Calculations on W2Si [Fddd] with r2SCAN+SOC yield a calculated bandgap energy of 0.00 eV.

Calculations on a slab cut parallel to the (100) plane of Y₅P₄S (film thickness ~9 Å, {310}-oriented with respect to the parent cubic axes, In in place of the outermost Y) with HSE03 yield a calculated bandgap energy of 0.00 eV.

Calculations on Tl₂O₂ClBr [Pmm2, No. 25] with LAK yield a calculated bandgap energy of 1.23 eV.

With HSE, we obtain for an Y₂ZrAs₃(100) slab [I4/mmm, No. 139] (8.0 Å slab) a calculated bandgap energy of 0.00 eV.